r2SCAN+D3(BJ) gives In2Ga3AlP6 [Cm] (remark: doubtful: the average over energy may be far from the value at the Fermi level itself, and can even change the other way) a density of states N(E) averaged over approximately E_F ± 0.4 eV of 0.226 states/eV per atom.
DFT (PBEsol) predicts that ZnCr₃N [Pm3̄m] has a density of states N(E) averaged over approximately E_F ± 0.4 eV of 1.068 states/eV per atom.
rev-vdW-DF2 predicts that BiNbTe4 [P21/m] (at 2 GPa) has a density of states N(E) averaged over approximately E_F ± 0.4 eV of 0.623 states/eV per atom.
PBE+D3(BJ) gives Ti₃TaSe₈ [P3̄m1] (under biaxial strain of +3.6% in the (0001) plane, other dimensions fixed) a density of states N(E) averaged over approximately E_F ± 0.4 eV of 0.401 states/eV per atom, a strain energy of 23.72 meV/atom and an average in-plane stress (tensile positive) of 4.935 GPa.
DFT (PBEsol) gives HfZr5N6 [C2/m] (+1.5% shear strain between [010] and [001]) a density of states N(E) averaged over approximately E_F ± 0.4 eV of 0.303 states/eV per atom, a strain energy of 1.424 meV/atom and a stress in shear of 2.555 GPa.
DFT (PBEsol) gives WS₃ [P6/mmm] a density of states N(E) averaged over approximately E_F ± 0.4 eV of 0.519 states/eV per atom, a polycrystalline shear modulus in the Voigt-Reuss-Hill approximation of 41.70 GPa, an isotropic Young's modulus in the Voigt–Reuss–Hill (VRH) scheme of 106.3 GPa, an elastic modulus C11 of 163.5 GPa, an elastic modulus C12 of 38.36 GPa and an elastic modulus C13 of 22.12 GPa.
DFT (LDA) predicts that Mo₃VGe₄Si₄ [Imm2] ((001) in-plane biaxial strain of +2.4%) has a density of states N(E) averaged over approximately E_F ± 0.4 eV of 0.315 states/eV per atom.
DFT (PBEsol) gives Pd₂Pt₂GeSi [Cm] (+2.4% uniaxial deformation along [010], cell otherwise fixed) a density of states N(E) averaged over approximately E_F ± 0.4 eV of 0.356 states/eV per atom, a strain energy of 7.042 meV/atom and a σ_uniaxial (tensile > 0) of 5.626 GPa.
DFT (LDA) gives In [P6/mmm] a density of states N(E) averaged over approximately E_F ± 0.4 eV of 0.529 states/eV per atom.
DFT (r2SCAN) predicts that NbTiCN [Cm] (under biaxial strain of +1.5% in the (001) plane, other dimensions fixed) has a density of states N(E) averaged over approximately E_F ± 0.4 eV of 0.345 states/eV per atom, a strain energy of 9.430 meV/atom and an average in-plane stress (tensile positive) of 9.653 GPa.
RPBE predicts that Ni₂FeO₄ [Fd3̄m] ((001) in-plane biaxial strain of +1.6%) (remark: doubtful) has a density of states N(E) averaged over approximately E_F ± 0.4 eV of 0.814 states/eV per atom.
DFT (PBEsol) predicts that CrMo₃N₄ [P3̄m1] (ordered P3m1 structure with 12% unlike-atom pairs) has a density of states N(E) averaged over approximately E_F ± 0.4 eV of 0.572 states/eV per atom and a configurational energy (P3̄m1 ordering taken as zero) of -0.001 meV/atom.
PW91 gives Bi₂La [Cmce] a density of states N(E) averaged over approximately E_F ± 0.4 eV of 0.428 states/eV per atom.
LAK gives TaFeO₂S₂ [P2/m] a density of states N(E) averaged over approximately E_F ± 0.4 eV of 0.271 states/eV per atom and a max. atomic spin moment m_s of 3.624 Bohr magnetons.
DFT (PBEsol) gives La2MnSb4 [P-4m2] (+1.8% shear strain between [100] and [001]) a density of states N(E) averaged over approximately E_F ± 0.4 eV of 0.492 states/eV per atom, a max. atomic spin moment m_s of 3.179 Bohr magnetons, a strain energy of 0.800 meV/atom and a stress in shear of 0.540 GPa.
DFT (PBE) gives Al₂TiLa₃O₉ [P4/mmm] a density of states N(E) averaged over approximately E_F ± 0.4 eV of 0.190 states/eV per atom, an electron spin polarization in an energy window around E_F of 31.94 % and a max. atomic spin moment m_s of 0.380 Bohr magnetons.
DFT (LDA) gives Co₆ZrGe₆ [P6/mmm] ((0001) in-plane biaxial strain of +2%) a density of states N(E) averaged over approximately E_F ± 0.4 eV of 0.817 states/eV per atom.
DFT (r2SCAN) predicts that Sn₃ZrTe₈ [R3̄m] has a density of states N(E) averaged over approximately E_F ± 0.4 eV of 0.531 states/eV per atom.
DFT (PBE) gives Nb₂ZrHfO₈ [P2/m] (uniaxial [001] strain of +1.6%) (remark: doubtful) a density of states N(E) averaged over approximately E_F ± 0.4 eV of 0.635 states/eV per atom.
WC gives MnCoSb [I4̄m2] (remark: not the ground state) a density of states N(E) averaged over approximately E_F ± 0.4 eV of 0.834 states/eV per atom and a max. atomic spin moment m_s of 3.488 Bohr magnetons.
DFT (PBE) gives V₂WHfO₈ [Cmmm] (FM spin arrangement) a density of states N(E) averaged over approximately E_F ± 0.4 eV of 0.492 states/eV per atom, an electron spin polarization in an energy window around E_F of 87.15 % and a max. atomic spin moment m_s of 1.628 Bohr magnetons.
DFT (PBEsol) gives Ga₄Ta₂ScYAs₄ [C222] a density of states N(E) averaged over approximately E_F ± 0.4 eV of 0.429 states/eV per atom.
WC gives Co₉Ta₂Ti [P4/mmm] (pressure: 5 GPa) a density of states N(E) averaged over approximately E_F ± 0.4 eV of 1.081 states/eV per atom.
DFT (PBE) gives Ti₃O₅ [C2/m] ((100) in-plane biaxial strain of -1%) (remark: doubtful) a density of states N(E) averaged over approximately E_F ± 0.4 eV of 0.391 states/eV per atom.